Compound, Space group, System, Method, Remark, Result
(001) VHfO₄ surface, C2/m, "outermost layer O, subsurface O and HfV, from the bulk band edges", r2SCAN+U, -, electron affinity 4.47 eV
wurtzite CdSe, P6₃mc, N substitutional on Se (N(Se)), HSE06, -, transition level above valence band (0/-1) 0.44 eV; transition level below conduction band (0/-1) 1.15 eV
As2Se3, C2/m, "(201) surface, ending in Se over Se and As, from the bulk band edges", r2SCAN+rVV10, -, electron affinity 4.57 eV
(110) GaIrRuHf surface, F4̄3m, "outermost layer GaIrRuHf, subsurface GaIrRuHf", r2SCAN, -, tensile surface stress averaged over directions 4.3 N/m
VSr₂N₃, C2/c, "La substitutional on Sr (La(Sr)), at (0.25, 0.11, 0.42), Wyckoff 8f, defect E_form minimized over allowed chemical potentials", r2SCAN with HSE06 band edges, further charges may be stable, formation energy with Fermi level at valence band top (charge +1) -2.44 eV; formation energy with Fermi level at valence band top (charge 0) 0.06 eV
c-In₂O₃, -, oxygen divacancy (V(O)–V(O)), r2SCAN, -, "lowest energy found relative to the nearest pair (charge +4, 4.13 Å apart) 0.48 eV; lowest energy found relative to the nearest pair (charge +4, 4.33 Å apart) 0.34 eV; lowest energy found relative to the nearest pair (charge +4, 4.37 Å apart) 0.23 eV; lowest energy found relative to the nearest pair (charge +4, 4.5 Å apart) 0.06 eV; lowest energy found relative to the nearest pair (charge +4, 4.54 Å apart) -0.07 eV; lowest energy found relative to the nearest pair (charge +4, 4.64 Å apart) -0.23 eV"
ordered GeTe₀.₅S₀.₅, P2₁/m, -, r2SCAN, -, nearest neighbours (Ge–S) 2.37 Å; nearest neighbours (Ge–Te) 2.77 Å
(010) ordered In₀.₂₅Ga₀.₇₅N surface, Cm, "outermost layer InGa₃N₄, subsurface InGa₃N₄, from the bulk band edges", HSE06, -, ionization potential 5.97 eV
IrTaSe₄, Cm, -, r2SCAN+rVV10, -, volume 22.0 Å³ per atom
CdTe, -, Ga–As complex (Ga(Cd)–As(Te)), HSE06, -, binding energy (positive if they attract) (Fermi level at mid-gap) 0.64 eV; binding energy (positive if they attract) (Fermi level at the conduction band's bottom) 0.64 eV; binding energy (positive if they attract) (between neutral defects) 2.00 eV
ordered ZnSe₀.₂₅S₀.₇₅, R3m, "Li substitutional on Zn (Li(Zn)), Wyckoff 3a (0, 0, 0.75), at the chemical potential limit that most favors the defect", r2SCAN with HSE06 band edges, -, formation energy with Fermi level at valence band top (charge +1) 1.74 eV; formation energy with Fermi level at valence band top (charge 0) 0.99 eV; formation energy with Fermi level at valence band top (charge -1) 1.12 eV
SnBeCu₂Se₄, I4̄, Al substitutional on Be (Al(Be)), DD-RSH-CAM, -, transition level above valence band (+1/0) 1.52 eV; transition level below conduction band (+1/0) 0.01 eV